Calculated properties

At the HSE level, a B–Ga defect pair (BAl–GaAl) in AlN (charge +1, spin 1/2, about C1 symmetry, nucleus: Al with 4 N at 1.87 to 1.90 Å, 1.9 Å from the atom with the most spin) shows a ²⁷Al nuclear quadrupole coupling constant (NQCC) of 5.60 MHz, a quadrupole asymmetry parameter of 0.02, an atomic spin population (Voronoi partitioning) of 0.002 electrons, a net s-electron spin within the atom's projector augmented-wave sphere of -0.003 electrons, an integrated p spin density inside the atomic PAW sphere of -0.004 electrons and a d contribution to the site's PAW-sphere spin magnetisation of 0.004 electrons.

According to r2SCAN on HSE06 geometries, an Y–O defect pair (Y_Al–Oᵢ) in α-Al₂O₃ (charge +1, spin 1/2, about C1 symmetry, nucleus: Al with 6 O at 1.77 to 1.96 Å, 1.79 Å from the atom with the most spin) has a ²⁷Al nuclear quadrupole coupling constant (NQCC) of -9.65 MHz and an atomic spin population (Voronoi partitioning) of -0.004 electrons.